{"formula": "quartz (SiO₂)", "sg": "P3₂21", "case": "Hg_Si, charge -1, spin 1/2, about C2 symmetry, nucleus: Si with 4 O at 1.60 to 1.62 Å, 6.23 Å from the atom with the most spin, mean of 2 alike", "xc": "HSE", "remark": "the isotropic part lacks core polarization", "principal ²⁹Si hyperfine value (smallest in size) [MHz]": -1.33, "principal ²⁹Si hyperfine value (middle in size) [MHz]": -1.37, "principal ²⁹Si hyperfine value (largest in size) [MHz]": -2.21}
{"formula": "zinc-blende Si₀.₅Ge₀.₅", "sg": "F-43m", "case": "Ag_Si, an ordered alloy, charge -1, spin 1, about C3v symmetry, nucleus: Ge with 4 Si at 2.40 to 2.41 Å, 6.05 Å from the atom with the most spin, mean of 6 alike", "xc": "r2SCAN on HSE06 geometries", "remark": "the ground state is unsure", "net spin on the atom (in its Voronoi cell) [electrons]": 0.032}
{"formula": "the reaction Mo((CH3)3CNH)((CH3)3CN)N* → Mo((CH3)3CN)N* + (CH3)3CNH* on Mo/N-terminated β-Mo2N(001)", "xc": "harmonic transition-state theory on RPBE//rev-vdW-DF2", "log10 of the forward rate constant in s⁻¹ (200 °C)": 0.6, "log10 of the forward rate constant in s⁻¹ (300 °C)": 2.7, "log10 of the forward rate constant in s⁻¹ (400 °C)": 4.2}
{"formula": "beta-Si₃N₄", "sg": "P6₃/m", "case": "Irᵢ, charge +3, atom: Ir with 6 N at 2.27 Å and 6 Si at 2.84 Å, part of the defect", "xc": "r2SCAN ΔSCF", "remark": "such values missed their lab check, which had only other elements; the frozen core may make Ir's shifts too large; less sure, as charge may have moved towards the hole", "core-level Ir 4f binding-energy shift (relative to interstitial Ir at charge -3) [eV]": 7.02, "final-state (screening) part of the Ir 4f shift (relative to interstitial Ir at charge -3) [eV]": -0.42}
{"formula": "excess argon atom in a-MoN", "case": "average over structural realizations, tunnelling omitted", "xc": "PBEsol + harmonic transition-state theory on rescaled r2SCAN geometries and vibrations", "remark": "not checked against measurements; the glass itself settled at a site, which makes this unsure; a saddle's energy may be too low, if the glass itself settled; a most stable site has a host atom moved to another place, and a lower one may have been missed; leaves out a cell with no converged saddle; for H in metallic glasses such barriers are mostly above the measured ones; a learned potential made the glass; may be off by several orders of magnitude", "log10 of the diffusivity in m²/s (25 °C)": -90.4, "log10 of the diffusivity in m²/s (100 °C)": -73.8, "log10 of the diffusivity in m²/s (400 °C)": -44.5}
{"formula": "Ta(CH3)2(NH) adsorbed on N-terminated ε-TaN(10-11)", "xc": "RPBE//rev-vdW-DF2", "remark": "the same calculation in rev-vdW-DF2 missed its lab check", "formation energy (against Ta(s), CH4(g), NH3(g) and H2(g)) [eV]": -0.46}
{"formula": "hydroxylated monoclinic HfO2(001), with 7.6 bridging OH per nm²", "case": "band of the O-H stretch of OH bonded to two Hf (2 modes per cell) at the reacting site after the step O-H* + O-HfCl3* → (O)2HfCl2* + HCl (earlier: HfCl4 binds at O-H and loses Cl as HCl; one surface proton had also moved), 1.1 nm² cell", "xc": "r2SCAN+rVV10", "remark": "such values missed their lab check in r2SCAN+rVV10; the product may have lower forms", "harmonic wavenumber (intensity-weighted mean) [cm-1]": 3822, "anharmonic wavenumber (Morse estimate) [cm-1]": 3635, "harmonic wavenumber with D in place of H [cm-1]": 2782}
{"formula": "OH-terminated α-Al₂O₃(0001) with 15.3 bridging OH nm⁻²", "case": "gain peak (mostly the O-H stretch of hydrogen-bonded OH bonded to Hf) in the infrared difference spectrum (after less before, reacting groups only, field normal to the surface, 20 cm-1 line width) of the step O-H* + O-Hf(OH)3* → (O)2Hf(OH)2* + H2O (earlier: HfCl4 binds at O-H and loses Cl as HCl, then H2O replaces the grafted group's Cl with OH, releasing HCl (three times)), in-plane cell area of 1.4 nm²", "xc": "r2SCAN+rVV10", "remark": "such values missed their lab check in r2SCAN+rVV10; the product may have lower forms", "harmonic wavenumber [cm-1]": 3734}
{"formula": "the gas-phase ligand exchange ZrH3F + SiH4 → ZrH4 + SiH3F", "xc": "PBE0-D3(BJ)//ωB97X-D3(BJ)", "remark": "not checked against measurements", "reaction enthalpy at 298 K [kJ/mol]": 130.2}
{"formula": "cubic RhAl", "sg": "Pm-3m", "case": "freestanding 5.05-nm-thick (110)-oriented thin film, 24-atomic-layer-thick film", "xc": "r²SCAN", "remark": "this method missed its lab check on elements' work functions", "work function [eV]": 4.94}
{"formula": "pristine hexagonal La₂O₃(0001)", "case": "C atom (in C3H9Si; bonded to 3 H and Si; one of 3 alike) of reacted SiMe3Cl (split into C3H9Si (on O) and Cl (on La)), coverage 0.83 × 10¹⁴ cm⁻²", "xc": "HSE06 ΔSCF on r2SCAN+rVV10 geometries", "remark": "not checked against measurements; other products may be lower; a little less sure, as it converged slowly", "core-level C 1s binding-energy shift (relative to C bonded to 3 H and Si in gaseous SiMe3Cl) [eV]": -1.12}
{"formula": "a-InGaZnO (In:Ga:Zn = 1:4:1)", "case": "O atom (neighbours Ga at 1.85 Å (which has 4 O), Zn at 1.98 Å (4 O), In at 2.11 Å (6 O); 2.54 Å from the defect) at an O vacancy holding one H (charge +1; as H on metal; the missing O was bonded to 2 Ga and 1 Zn; nearest metals Ga at 1.9 Å, Ga at 1.9 Å, Zn at 2.3 Å, Zn at 3.6 Å and Zn at 3.7 Å)", "xc": "LAK ΔSCF on r2SCAN geometries", "remark": "not checked against measurements; a learned potential made the glass; without the cell's charged background, about 0.2 eV higher per unit of positive charge", "core-level O 1s binding-energy shift (relative to its element's mean in the defect-free film) [eV]": -0.30}
{"formula": "rhombohedral ZnInGaO₄", "sg": "R3m", "case": "Ce_In, ordered structure, +1 charge state", "xc": "HSE", "remark": "its small supercell probably lowers the symmetry", "on-site force constant of Ce (softest direction) [eV/Å²]": 11.9, "on-site force constant of Ce (intermediate direction) [eV/Å²]": 22.4, "on-site force constant of Ce (stiffest direction) [eV/Å²]": 22.5}
{"formula": "Si(110) bearing one H per top Si atom, following adsorption of 4.8 HCl per nm²", "case": "reaction HCl(g) → HCl(surface, split or whole), surface area of 1.25 nm² per cell", "xc": "RPBE//r2SCAN+rVV10", "remark": "r2SCAN+rVV10 missed its lab check on metals; a rebuilt layer, which a real surface needn't reach", "mean reaction energy (from 3.2 per nm² up to this coverage) [eV]": -0.14}
{"formula": "sulfur in-diffusion at the Si/Ti-terminated C54-TiSi₂(131) surface", "case": "axes a < b < c, 1.4 S atoms/nm², from its most stable site on the surface to that 2.15 to 4.3 Å deep", "xc": "BEEF-vdW + harmonic transition-state theory on rescaled rev-vdW-DF2 geometries and vibrations", "remark": "not checked against measurements; rough, as the saddle is mainly a motion of other atoms; the saddle leads to a state with a displaced host atom", "log10 of the rate constant in s⁻¹ (200 °C)": -45.0, "log10 of the rate constant in s⁻¹ (300 °C)": -34.9, "log10 of the rate constant in s⁻¹ (400 °C)": -27.9}
{"formula": "Σ3 (111)[1-10] symmetric tilt grain boundary in fluorite NiSi2", "case": "pulled perpendicular to the grain boundary at 0 K, cross-sectional lattice fixed, 30 sites, minimum width 3.8 Å, boundaries spaced 16 Å, plane waves to 450 eV, strain counted from the clean bicrystal", "xc": "r²SCAN", "distance between the Si-Si neighbours that the load stretches most (at 0% strain) [Å]": 2.40, "radius of the largest void, to the nearest nucleus (at 0% strain) [Å]": 2.5}
{"formula": "reaction ScCp2Cl* → ScCp2* + Cl* on Al/Sc-terminated Al3Sc(111) precovered with 15.3 Al per nm²", "case": "in-plane cell area 2.03 nm²", "xc": "r2SCAN+rVV10//rev-vdW-DF2", "remark": "the same calculation in rev-vdW-DF2 missed its lab check on clean surfaces' barriers; the surface itself rearranges; the layer rearranges into a higher form than its reference, and a lower one may exist; only an estimate, as no saddle converged; it binds differently on the clean surface", "energy of the transition state less that on the clean surface, both relative to the gas [eV]": 0.40}
{"formula": "zinc-blende GaSb", "sg": "F-43m", "case": "v_Sb, M_tot = 0 μ_B at q = +1, M_tot = 1 μ_B at q = 0", "xc": "HSE", "remark": "one charge is never the lowest (negative U); the carrier changes its orbital on the way; one vibration describes it poorly; such barriers missed their lab check, and real ones can be far lower", "classical capture barrier from the configuration-coordinate curves (electron capture at charge +1) [eV]": 0.02, "Marcus capture barrier (electron capture at charge +1) [eV]": 0.00, "classical capture barrier from the configuration-coordinate curves (hole capture at charge 0) [eV]": 0.01, "Marcus capture barrier (hole capture at charge 0) [eV]": 0.01}
{"formula": "O-vacancy defect near the interface between SiO₂ and Si(110)", "case": "distance to interface 1 = 4.3 Å, in a-SiO₂, Si coordination number 2", "xc": "HSE", "remark": "one site in one model; one charge is only metastable; this method missed its lab check", "transition level above valence band of Si (+2/+1) [eV]": -0.28, "transition level below conduction band of Si (+2/+1) [eV]": 1.40, "transition level above valence band of amorphous SiO2 (+2/+1) [eV]": 3.26, "transition level below conduction band of amorphous SiO2 (+2/+1) [eV]": 4.21, "transition level above valence band of Si (+2/0) [eV]": -1.32, "transition level below conduction band of Si (+2/0) [eV]": 2.45}
{"formula": "added Mo atom in a-GeSe", "case": "charge +6 e, most stable site in each amorphous cell, cell-averaged", "xc": "r²SCAN", "remark": "this method missed its lab check; a learned potential made the glass; an electronic state is unsure", "distance from Mo to its nearest atom [Å]": 2.42}
{"formula": "clean (110) face of TiO₂ in the rutile structure", "case": "surface Ti atom (bonded to 5 O, and to O of the adsorbate; 1.2 Å below the adsorbate-free surface's top heavy atom; one of 2 alike) beside reacted acetylacetone (enol) (split into C5H7O2 (on Ti) and H (on O)), coverage 0.87 × 10¹⁴ cm⁻²", "xc": "r2SCAN+rVV10", "remark": "other products may be lower", "shortest bond length Ti-O [Å]": 1.93, "longest bond length Ti-O [Å]": 1.98, "bond length Ti-O (to the adsorbate) [Å]": 1.98}
{"formula": "O/TiN(111) (1 ML in bulk-continuation N sites, 1/3 of the O present as OH)", "case": "C atom (bonded to 2 F, and to O and Ti of the surface) of intact adsorbed CF2, coverage 1.08 × 10¹⁴ cm⁻²", "xc": "r2SCAN ΔSCF on r2SCAN+rVV10 geometries", "remark": "its lab check passed, but had no case like this; an idealized termination; at best metastable, as a reacted form is lower", "core-level C 1s binding energy (from the Fermi level, calibrated to one measured line) [eV]": 288.82}
{"formula": "In-Ga-O in the amorphous phase (In:Ga at. ratio 1:5)", "case": "Ga atom (bonded to 6 O at 1.95 to 2.08 Å), undefected host, quenched structure no. 7", "xc": "LAK on r2SCAN geometries", "remark": "such values missed their lab check; a learned potential made the glass", "quadrupole coupling C_Q of ⁷¹Ga [MHz]": 14.9}
{"formula": "gas-phase ion-pair formation e⁻ + GeMe3(NMe2) → GeMe2(NMe2)⁺ + CH3⁻ + e⁻", "xc": "CCSD(T)//ωB97X-D3(BJ)", "remark": "not checked against measurements", "thermochemical threshold energy at 0 K [eV]": 8.94}
{"formula": "Al(N(CH3)2)(dmap) adsorbed on Al-terminated Ni2Al3(10-11)", "case": "dmap: 1-dimethylamino-2-propoxide", "xc": "optB88-vdW//rev-vdW-DF2", "remark": "the same calculation in rev-vdW-DF2 missed its lab check", "formation energy (against Al(s), CH4(g), H2O(g), NH3(g) and H2(g)) [eV]": 2.05}
{"formula": "CoH(PF₃)₃ + CH₃CH₂I → CoH(C₂H₅)I(PF₃)₃ (gas phase, oxidative addition)", "xc": "transition-state theory with Eckart tunneling on ωB97M-V//ωB97X-D3(BJ)", "remark": "this method missed its lab check on rates; may be far slower at low pressure; backside and radical paths weren't searched", "log10 of the rate constant in cm³ molecule⁻¹ s⁻¹ (100 °C, high-pressure limit)": -22.7, "log10 of the rate constant in cm³ molecule⁻¹ s⁻¹ (200 °C, high-pressure limit)": -21.3, "log10 of the rate constant in cm³ molecule⁻¹ s⁻¹ (300 °C, high-pressure limit)": -20.3, "log10 of the rate constant in cm³ molecule⁻¹ s⁻¹ (400 °C, high-pressure limit)": -19.6}
{"formula": "In-Zn-O in the amorphous phase (In:Zn at. ratio 5:1)", "case": "O atom (bonded to 3 In and 1 Zn; 3.64 Å from the defect) at interstitial H (charge +1; as a hydroxyl; nearest metals Zn at 2.3 Å, In at 2.4 Å, In at 2.4 Å, In at 2.6 Å and In at 3.7 Å)", "xc": "LAK on r2SCAN geometries", "remark": "such values missed their lab check; a learned potential made the glass", "quadrupole coupling C_Q of ¹⁷O [MHz]": 2.49}
{"formula": "Ru/Si-terminated CsCl-type RuSi(110) precovered with 13.4 O per nm², with Si₂H₆ adsorbed", "case": "in-plane cell area 0.97 nm²", "xc": "rev-vdW-DF2", "remark": "this method missed its lab check on clean surfaces; the surface itself rearranges; it may split as it lands; the layer has a lower arrangement that the search missed; may include a further rebuilding of the surface", "adsorption energy (negative if bound) [eV]": -0.39}
{"formula": "the aqueous oxidation of the Ge-Ge bond of GeH(GeH3)(SiH3)-GeH3 (a cluster model of SiGe) by peracetic acid", "case": "3 further explicit waters, etchant at 1 mol/L, one-step oxidation", "xc": "ωB97M-V/SMD//B3LYP-D4", "remark": "this method missed its lab check; B3LYP-D4 and ωB97M-V disagree, so the saddle may be misplaced; probably too high, as this functional overestimates saddles with a long O-O bond; ωB97M-V's barriers for Ge and SiGe are far above those from measured etch rates", "gas-phase electronic part of the Gibbs energy barrier at 25 °C [kJ/mol]": 142.1, "continuum solvation part of the Gibbs energy barrier at 25 °C [kJ/mol]": -34.8, "zero-point part of the Gibbs energy barrier at 25 °C [kJ/mol]": -3.0, "thermal enthalpy part of the Gibbs energy barrier at 25 °C [kJ/mol]": 6.0, "entropic (-TΔS) part of the Gibbs energy barrier at 25 °C [kJ/mol]": 40.6}
{"formula": "4H-SiC", "sg": "P6₃mc", "case": "Auᵢ, 4H polytype, charge +1, on the Si site with 4 C at 1.89 to 1.90 Å, atom: C with 3 Si at 1.80 to 1.82 Å and 1 Au at 2.05 Å, 2.1 Å from the defect", "xc": "HSE06 ΔSCF on r2SCAN geometries", "remark": "such values missed their lab check", "core-level C 1s binding-energy shift (relative to the same site in the perfect crystal) [eV]": -0.64, "core-level C 1s binding-energy shift (relative to the mean over C's sites in the perfect crystal) [eV]": -0.61}
{"formula": "a-InGaZnO (In:Ga:Zn = 1:3:2)", "case": "Ga atom (bonded to 4 O; 3.20 Å from the defect) (the lower in coupling of 2 such) at an O vacancy holding one H (charge +1; as H on metal; the missing O was bonded to 3 Ga; nearest metals Ga at 1.8 Å, Ga at 1.8 Å, Ga at 3.3 Å, Ga at 3.4 Å and Ga at 3.4 Å)", "xc": "HSE06 on r2SCAN geometries", "remark": "such values missed their lab check; a learned potential made the glass", "quadrupole coupling C_Q of ⁷¹Ga [MHz]": -19.6}
{"formula": "tantalum at the Σ7 (321)[-111] symmetric tilt grain boundary in fcc rhodium", "case": "area per solute atom of 0.81 nm²", "xc": "r²SCAN", "remark": "this method missed its lab check", "segregation energy from a substitutional site in bulk Rh (negative if bound) (most stable site) [eV]": -0.06}